Computed values

Task: estimate the rev-vdW-DF2 result for the loss of one O atom from adsorbed CH3O to the Mo(321) surface, leaving CH3* and O*.
Answer: C–O distance in the transition state, breaking bond 1.98 angstrom, magnitude of the imaginary vibrational wavenumber at the saddle point, slab kept rigid 578 cm^-1, net Bader charge on the adsorbate in the activated complex -0.82 e and ΔE_ZPE‡ for the forward reaction -0.13 eV

Q: What does rev-vdW-DF2 give for the loss of one O atom from adsorbed CHCHCCHO to the Cu(111) surface, leaving CHCHCCH* and O*?
A: The C–O distance in the transition state, breaking bond is 2.11 angstrom, the magnitude of the imaginary vibrational wavenumber at the saddle point, slab kept rigid is 241 cm^-1, the net Bader charge on the adsorbate in the activated complex is -1.42 e and the ΔE_ZPE‡ for the forward reaction is -0.09 eV.